DFT results

1. ordered Hg0.5Cd0.5S [P3m1, trigonal]: Stillinger-Weber (force field) volume per atom 25.0 Å³/atom
2. AgPdSrBa [Amm2, orthorhombic], +1% biaxial strain in the (001) plane: PET-OMat-S (machine-learned potential) volume per atom 32.4 Å³/atom